DFT results

| Crystal | Symmetry | System | Functional | Remark | Result |
|---|---|---|---|---|---|
| single Pt atom on free-standing graphene with a C monovacancy | - | - | RPBE on r²SCAN+rVV10 geometries | not checked against measurements; leaving the opening costs more | cross-layer diffusion barrier starting at the landing site 3.35 eV |
| gas-phase reaction e + C2F3Cl → C2F3 + Cl⁺ + 2e | - | parent molecule: chlorotrifluoroethylene | PBE0-D3(BJ)//ωB97X-D3(BJ) | - | thermochemical threshold at 0 K 17.11 eV |
| non-polar orthorhombic (Pbcn) HfO2 with Nb on 12.5% of the cation sites and N on 6.25% of the anion sites | - | stress-free, one quasi-random Hf28Nb4O60N4 cell | GGA-PBEsol | not checked against measurements | shortest lattice parameter of the pseudocubic cell 4.891 Å; intermediate pseudo-cubic cell parameter 5.178 Å; largest pseudocubic lattice parameter 5.716 Å |
| B/P co-doped amorphous silica (3 B and 2 P per 14 Si, Si28B6P4O75 supercell) | - | one H2O molecule | r²SCAN+rVV10 | not checked against measurements; the glass is a bond-switching model; in some cells a lower path may be missing | activation energy for permeation, from the gas phase to the top of the easiest path through the glass (median of 5 cells) -0.01 eV; median ZPE-corrected permeation barrier over 5 cells, from the free gas to the highest point of the easiest path through the amorphous network 0.09 eV; median Ea for diffusion (highest transition state on the easiest route through the glass vs. the most stable site, n = 5 cells) 0.85 eV; ZPE-corrected diffusion barrier (highest point on the lowest-barrier path through the glass, relative to the most stable site, median of 5 cells) 0.84 eV |
| amorphous HfO2 with 6.7×10¹⁴ OH/cm² | - | methoxo(methyl)bis(methylcyclopentadienyl)hafnium adsorbed on a full inhibitor layer of trimethoxy(propyl)silane (bound by Si(nPr)(OMe)3 + H* → SiC5H13O2* + CH4O; 2.5 per nm²), simulation cell cross-section 1.19 nm² | HSE06-D3(BJ)//r²SCAN+rVV10 | not checked against measurements; one patch of a glass that a learned potential made | adsorption energy for molecular (undissociated) adsorption, negative if favourable -0.84 eV |
| amorphous In-Ga-Zn-O (In:Ga:Zn = 1:2:1) | - | O atom (bonded to 3 Ga; 3.82 Å from the defect) at an O vacancy (charge +2; the missing O was bonded to 3 Ga; nearest metals Ga at 2.5 Å, Ga at 2.6 Å, Ga at 2.8 Å, Zn at 3.5 Å and Ga at 3.6 Å) | r²SCAN | not checked against measurements; a learned potential made the glass; includes a lasting rearrangement of the glass; without the cell's charged background, about 0.2 eV higher per unit of positive charge; with the core hole its sign may differ | initial-state oxygen 1s core-electron binding energy minus its mean value in the film without defects 0.17 eV; change in the atom's initial-state O 1s binding energy on introducing the defect -0.30 eV |
| gas-phase reaction SbMe2(OMe) → SbMe2 + OMe | - | - | PBE0-D3(BJ) | - | d(Sb-O) to the leaving ligand in the reactant 1.979 Å; total Mayer-Wiberg bond order to the leaving ligand 0.73; relaxed bond stiffness (inverse compliance) of the bond being cleaved 294 N/m; Q_Bader(L), L = leaving ligand, reactant geometry -0.65 e; electronic dissociation energy to unrelaxed fragments 292 kJ mol⁻¹ |
| hydroxylated monoclinic ZrO2(-111), with 4.5 bridging OH per nm² | - | C atom (bonded to 3 F and C; one of 2 alike) of intact adsorbed hexafluoroacetylacetone (enol), coverage 0.75 per nm² | r²SCAN ΔSCF on r²SCAN+rVV10 geometries | its lab check passed, but had no case like this; at best metastable, as a reacted form is lower; a bond of the surface opens | C 1s core-electron binding energy (CEBE) from the adsorbate-free substrate's vacuum level on a scale anchored to one measured line 296.86 eV |
| alpha-quartz silica | P3_221 | pair made of H in an interstitial position and a vacancy on the Si sublattice (H_{i}–V_{Si}), charge -2, spin 1/2, about C1 symmetry, nucleus: O with 1 H at 1.40 Å and 1 Si at 1.55 Å, 2.77 Å from the atom with the most spin | HSE | - | principal component of A(¹⁷O) with the smallest absolute value -2.79 MHz; ¹⁷O principal hyperfine coupling constant (middle by magnitude) -2.86 MHz; ¹⁷O principal hyperfine coupling constant (largest in magnitude) -12.6 MHz; A_iso^core(¹⁷O) 2.34 MHz |
| transfer of one CH3CH(CH2)CH3 ligand from adsorbed Al(CH3CH(CH2)CH3)2F to the Al/Co-terminated CoAl(110) surface to leave adsorbed Al(CH3CH(CH2)CH3)F | - | - | RPBE//rev-vdW-DF2 | this method puts whole depositions too far uphill | reaction energy for separately adsorbed reactants and products -0.63 eV |
| Pd at the Σ5 (210)[001] symmetric tilt grain boundary in fcc Cu | - | one solute atom per 0.86 nm² | RPBE | the same calculation in r2SCAN missed its lab check | minimum segregation energy over all sites, relative to a substitutional site in bulk Cu (negative if bound) -0.25 eV |
| clean W(110) | - | reaction HfCl4 → HfCl3* + Cl* at a full inhibitor layer of butanal (bound by butanal → C4H7O* + ½ H2; 4.0 per nm²), less one molecule per cell,, surface cell area 1.48 nm², p = 10 Pa | transition-state theory on rev-vdW-DF2//r²SCAN+rVV10 | not checked against measurements; with estimated vibrations | log10[k(250 °C)/s⁻¹] for the adsorbed precursor state reacting 12.2 |
| zinc-blende aluminum phosphide | - | O replacing P (OP), q = -1, O relaxed off-site, no electron–phonon scattering, defect density 1e20 cm⁻³ | PBEsol (partly with r²SCAN force constants) + T-matrix and Boltzmann transport | the same calculation in r2SCAN missed its lab check on dopants that give free carriers; the defect's scattering is probably a little low | loss of lattice thermal conductivity (LTC) at 300 K 49 %; additional thermal resistivity at 300 K 12 m K/kW |
| GaAs (gallium arsenide) | - | Ge replacing As (GeAs), charge state -1, free-carrier scattering neglected, defect concentration 1 × 10²⁰ cm⁻³ | PBEsol (partly with r²SCAN force constants) + T-matrix and Boltzmann transport | the same calculation in r2SCAN missed its lab check on dopants that give free carriers; the defect's scattering is probably a little low; the change in the bonds probably reaches beyond the atoms calculated | average phonon-defect scattering rate at 0.5 THz 0.0026 ns⁻¹; average phonon-defect scattering rate at 1 THz 0.060 ns⁻¹; average phonon-defect scattering rate at 1.5 THz 0.99 ns⁻¹; average phonon-defect scattering rate at 2 THz 13 ns⁻¹; average phonon-defect scattering rate at 3 THz 13 ns⁻¹; average phonon-defect scattering rate at 4 THz 0.36 ns⁻¹ |
| gaseous GeMe(OH)3 | - | name: trihydroxy(methyl)germane | PBE0-D3(BJ)//ωB97X-D3(BJ) | not checked against measurements | vertical ionization energy 10.60 eV; adiabatic ionisation energy 10.02 eV |
| the reaction cyclo[C(CHC)CCHCHCH]* → cyclo[C(CHC)CCCHCH]* + H* on Ir(111) | - | - | r²SCAN+rVV10//rev-vdW-DF2 | the same calculation in rev-vdW-DF2 missed its lab check | transition-state energy relative to the adsorbed reactant 1.16 eV |